Simulation summary

Compound	Symmetry	System	Functional	Result
NbFeGe2	P4/nmm, #129	(100) facet, 5.4 Å thick layer	PBEsol	E_vac − EF 4.41 eV
ZnTlLiSe2	C2/m, #12	(110) facet, 11.6 Å thick layer	r2SCAN	γ_surf 0.45 J m-2